Simulation summary

r²SCAN run on Hf6Co4Cu5Au in Amm2, -1.6% uniaxial strain along [001] finished: lattice constant a = 6.395 Å, lattice constant b = 11.70 Å, lattice constant c = 6.585 Å, density = 12.28 g/cm³, mean distance to the nearest neighbour = 2.553 Å, shortest distance from Hf to its first shell of neighbours = 2.542 Å